Simulation summary

CoHf2Ta2Zr (space group I-4m2, tetragonal); DFT (PBEsol) (remark: doubtful); maximum local spin moment: 0.252 Bohr magnetons
Heusler Cu2HoIn(110), 4.6 Å film; DFT (r2SCAN); maximum local spin moment: 3.577 Bohr magnetons
FPrS(100) (space group P4/nmm, tetragonal), 3.9 Å film; PBEsol+SOC; maximum local spin moment: 1.880 Bohr magnetons; largest orbital moment magnitude on any atom: 1.515 Bohr magnetons
Sn3Sr5 (space group Fmmm, orthorhombic), neutral V_Sr defect (5-fold site), 32-atom cell; r2SCANh; maximum local spin moment: 0.254 Bohr magnetons